DFT results

compound	space group	case	functional	remark	static dielectric constant ε0
Li₂CdGeBr₆	R3	in the Li₂CdSnBr₆ lattice	PBEsol	-	23.6
NaLi₂SbBr₆	R3̄	-	r2SCAN	-	12.6
BeZnS₂	Pmn2₁	-	r2SCAN	-	8.0
Rb₂PtSe₂	Immm	biaxially strained by +2.4% in the (100) plane	PBEsol	-	10.5
Ca₆SnS₈	Fm3̄m	-	r2SCAN	-	10.4
Be₂Zn₄Se₂TeS₃	Cm	-	PBEsol	-	9.3
InGaAl₃As₅	Imm2	-	PBEsol	doubtful	13.4
delafossite CuGaO2	R-3m	+1.6% uniaxial strain along [0001]	PBEsol	-	10.7
Sr₂AuO₂I	R3̄m	-	r2SCAN	-	8.2
SrCa2Sb2	P-3m1	-	PBEsol	-	14.3
KRb2InCl6	R-3	-	r2SCAN	-	6.6
Na₂SrPbBr₆	R3	-	r2SCAN	-	8.3